Simulation summary

Within ωB97M-V//ωB97X-D3(BJ), the gas-phase proton-transfer reaction SiHCl3 + CH3CH(CH3)OH → SiHCl2OCH(CH3)2 + HCl is found to have a Gibbs energy of reaction at 100 °C and 1 bar of -18.7 kJ/mol, a Gibbs energy of reaction at 200 °C and 1 bar of -14.8 kJ/mol, a Gibbs energy of reaction at 300 °C and 1 bar of -10.9 kJ/mol and a Gibbs energy of reaction at 400 °C and 1 bar of -6.9 kJ/mol.